Calculated properties

[DD-RSH-CAM] wolframite-type ScNbO4 (P2/c), point defect W_Nb: (+/0) thermodynamic transition level above the valence band edge = 4.42 eV, (+/0) thermodynamic transition level below the conduction band edge = 1.89 eV, (2-/3-) thermodynamic transition level above the valence band edge = 5.70 eV, (2-/3-) thermodynamic transition level below the conduction band edge = 0.61 eV